First-principles data

According to r2SCAN shifted to the HSE06 gap, Cu1 H4 K1 Sr1 in P2_1/m, #11 has a threshold energy for direct absorption of 1 per micrometer of 3.81 eV, a computed absorption onset relative to the band gap of 0.20 eV, a threshold energy for direct absorption of 10 per micrometer of 4.06 eV, an absorption coefficient at 589 nm from direct transitions of 0.00 per μm and an ideal solar conversion efficiency of a 0.5 micron thick PV cell without phonon-assisted absorption of 0.2 %. According to r2SCAN shifted to the HSE06 gap, Ba4 F4 Fe1 Ga2 S6 in Pnma, #62 has a threshold energy for direct absorption of 1 per micrometer of 3.35 eV, a computed absorption onset relative to the band gap of 0.00 eV, a threshold energy for direct absorption of 10 per micrometer of 5.03 eV, an absorption coefficient at 589 nm from direct transitions of 0.00 per μm and an ideal solar conversion efficiency of a 0.5 micron thick PV cell without phonon-assisted absorption of 1.1 %. According to r2SCAN shifted to the HSE06 gap, LaAg(CO3)2 in C2/c has a threshold energy for direct absorption of 1 per micrometer of 5.51 eV, a computed absorption onset relative to the band gap of 0.55 eV, a threshold energy for direct absorption of 10 per micrometer of 6.70 eV, an absorption coefficient at 589 nm from direct transitions of 0.00 per μm and an ideal solar conversion efficiency of a 0.5 micron thick PV cell without phonon-assisted absorption of 0.0 %. According to r2SCAN+U shifted to the HSE06 gap, Ca2 Mn1 O4 in Pbam, #55 has a threshold energy for direct absorption of 1 per micrometer of 3.32 eV, a computed absorption onset relative to the band gap of 0.52 eV, a threshold energy for direct absorption of 10 per micrometer of 3.50 eV, an absorption coefficient at 589 nm from direct transitions of 0.00 per μm and an ideal solar conversion efficiency of a 0.5 micron thick PV cell without phonon-assisted absorption of 1.8 %. At the r2SCAN+U shifted to the HSE06 gap level, Fe1 O8 Rb1 S2 in P-3, #147 shows a threshold energy for direct absorption of 1 per micrometer of 3.84 eV, a computed absorption onset relative to the band gap of 0.11 eV, a threshold energy for direct absorption of 10 per micrometer of 3.91 eV, an absorption coefficient at 589 nm from direct transitions of 0.00 per μm and an ideal solar conversion efficiency of a 0.5 micron thick PV cell without phonon-assisted absorption of 0.2 %. At the r2SCAN shifted to the HSE06 gap level, Cu1 K1 Na4 O2 Se1 in P4/mmm, #123 shows a threshold energy for direct absorption of 1 per micrometer of 3.13 eV, a computed absorption onset relative to the band gap of 0.32 eV, a threshold energy for direct absorption of 10 per micrometer of 4.23 eV, an absorption coefficient at 589 nm from direct transitions of 0.00 per μm and an ideal solar conversion efficiency of a 0.5 micron thick PV cell without phonon-assisted absorption of 3.3 %. At the r2SCAN+U shifted to the HSE06 gap level, Ca3 Cr2 O14 Si4 in C2/c, #15 shows a threshold energy for direct absorption of 1 per micrometer of 5.53 eV, a computed absorption onset relative to the band gap of 1.20 eV, a threshold energy for direct absorption of 10 per micrometer of 5.95 eV, an absorption coefficient at 589 nm from direct transitions of 0.00 per μm and an ideal solar conversion efficiency of a 0.5 micron thick PV cell without phonon-assisted absorption of 0.0 %. At the r2SCAN shifted to the HSE06 gap level, Li3 O4 Pa1 in I4/mmm, #139 shows a threshold energy for direct absorption of 1 per micrometer of 5.68 eV, a computed absorption onset relative to the band gap of 0.66 eV, a threshold energy for direct absorption of 10 per micrometer of 5.93 eV, an absorption coefficient at 589 nm from direct transitions of 0.00 per μm and an ideal solar conversion efficiency of a 0.5 micron thick PV cell without phonon-assisted absorption of 0.0 %. At the r2SCAN+rVV10 shifted to the HSE06 gap level, C13H9FN2O4 in P2_1, #4 shows a threshold energy for direct absorption of 1 per micrometer of 4.68 eV, a computed absorption onset relative to the band gap of 0.54 eV, a threshold energy for direct absorption of 10 per micrometer of 4.93 eV, an absorption coefficient at 589 nm from direct transitions of 0.00 per μm and an ideal solar conversion efficiency of a 0.5 micron thick PV cell without phonon-assisted absorption of 0.0 %. At the r2SCAN+rVV10 shifted to the HSE06 gap level, Sr2SiS4 in Pnma shows a threshold energy for direct absorption of 1 per micrometer of 4.39 eV, a computed absorption onset relative to the band gap of 0.24 eV, a threshold energy for direct absorption of 10 per micrometer of 4.99 eV, an absorption coefficient at 589 nm from direct transitions of 0.00 per μm and an ideal solar conversion efficiency of a 0.5 micron thick PV cell without phonon-assisted absorption of 0.0 %. According to r2SCAN+rVV10 shifted to the HSE06 gap, Br1 Cs1 O3 U1 in P2_1/m, #11 has a threshold energy for direct absorption of 1 per micrometer of 3.68 eV, a computed absorption onset relative to the band gap of 0.07 eV, a threshold energy for direct absorption of 10 per micrometer of 3.90 eV, an absorption coefficient at 589 nm from direct transitions of 0.00 per μm and an ideal solar conversion efficiency of a 0.5 micron thick PV cell without phonon-assisted absorption of 0.6 %. At the r2SCAN shifted to the HSE06 gap with spin–orbit coupling level, Bi2 Cl1 F5 in Immm, #71 shows a threshold energy for direct absorption of 1 per micrometer of 4.10 eV, a computed absorption onset relative to the band gap of 0.02 eV, a threshold energy for direct absorption of 10 per micrometer of 4.38 eV, an absorption coefficient at 589 nm from direct transitions of 0.00 per μm and an ideal solar conversion efficiency of a 0.5 micron thick PV cell without phonon-assisted absorption of 0.0 %. At the r2SCAN+rVV10 shifted to the HSE06 gap level, Li3BiBr6 in C2 shows a threshold energy for direct absorption of 1 per micrometer of 4.18 eV, a computed absorption onset relative to the band gap of 0.10 eV, a threshold energy for direct absorption of 10 per micrometer of 4.42 eV, an absorption coefficient at 589 nm from direct transitions of 0.00 per μm and an ideal solar conversion efficiency of a 0.5 micron thick PV cell without phonon-assisted absorption of 0.0 %. At the r2SCAN shifted to the HSE06 gap level, H4 K1 Mg1 Rb1 in Cmcm, #63 shows a threshold energy for direct absorption of 1 per micrometer of 4.72 eV, a computed absorption onset relative to the band gap of 0.34 eV, a threshold energy for direct absorption of 10 per micrometer of 5.01 eV, an absorption coefficient at 589 nm from direct transitions of 0.00 per μm and an ideal solar conversion efficiency of a 0.5 micron thick PV cell without phonon-assisted absorption of 0.0 %. At the r2SCAN+rVV10 shifted to the HSE06 gap level, C3H5NO in P2_1/c, #14 shows a threshold energy for direct absorption of 1 per micrometer of 5.31 eV, a computed absorption onset relative to the band gap of 0.08 eV, a threshold energy for direct absorption of 10 per micrometer of 5.49 eV, an absorption coefficient at 589 nm from direct transitions of 0.00 per μm and an ideal solar conversion efficiency of a 0.5 micron thick PV cell without phonon-assisted absorption of 0.0 %. At the r2SCAN+U shifted to the HSE06 gap level, Cr1 F6 Pb2 in P-1, #2 shows a threshold energy for direct absorption of 1 per micrometer of 3.91 eV, a computed absorption onset relative to the band gap of 0.16 eV, a threshold energy for direct absorption of 10 per micrometer of 6.55 eV, an absorption coefficient at 589 nm from direct transitions of 0.00 per μm and an ideal solar conversion efficiency of a 0.5 micron thick PV cell without phonon-assisted absorption of 0.1 %.